PBEsol gives Sc2Zn3In3 (space group #47) an enthalpy of formation of -0.34 eV per atom.
r²SCAN+rVV10 predicts that LaZnPO (space group #129) has an enthalpy of formation of -2.11 eV per atom.
r²SCAN+D3(BJ)+SOC gives Au3Ag2 (space group #83) (remark: doubtful: it includes the strain energy of another functional's geometry) an enthalpy of formation of -0.07 eV per atom.
r2SCAN gives La2Ni4P3 (space group #119) an enthalpy of formation of -1.01 eV per atom.